r2SCAN gives FePd2Se2 (Ibam, orthorhombic) (uniaxial [010] strain of -1.6%) a magnetic moment of 0.48 μB/atom.

r2SCAN gives Sc2FeCo3 (R-3m, rhombohedral) (-1.6% (0001) biaxial strain) a magnetic moment of 0.85 μB/atom.

HSE06 predicts that V2CrS4Se2 (P3m1) (remark: doubtful: the run may have ended in a false, metastable or unconverged electronic or spin state) has a magnetic moment of 0.22 μB/atom.

HISS predicts that Mn4FePtNi4 (P4mm, tetragonal) (+0.8% (001) biaxial strain) has a magnetic moment of 2.35 μB/atom.